AlN, zirconium replacing aluminum, net charge: -1, number of unpaired electrons: 2 by DFT-r2SCAN -> on-site force constant of Zr (softest direction) 13.4 eV/Å², on-site force constant of Zr (intermediate direction) 25.6 eV/Å², on-site force constant of Zr (stiffest direction) 25.6 eV/Å²